First-principles data

Within LAK on r²SCAN geometries, a Zn atom (bonded to 4 O; 3.68 Å from the defect) at an O vacancy (charge 0; the missing O was bonded to 1 In, 2 Ga and 1 Zn; nearest metals Zn at 1.7 Å, Ga at 1.8 Å, Ga at 1.9 Å, In at 2.5 Å and Zn at 3.7 Å) in low-density amorphous InGaZnO4 (5.24 g/cm³) (remark: such values missed their lab check; a learned potential made the glass) is found to have a ⁶⁷Zn quadrupole coupling constant (C_Q) of -25.4 MHz.